DFT results

Within DFT (r2SCAN), Ag2Co2Si2O7 [Ama2] is found to have a largest local spin magnetic moment μ_spin of 2.640 μB.
Within DFT (PBE), ruthenium selenide (RuSe2) [Pa-3, #205] is found to have a lowest Γ-point phonon frequency excluding acoustic modes (imaginary reported as negative) of 131.1 cm^-1.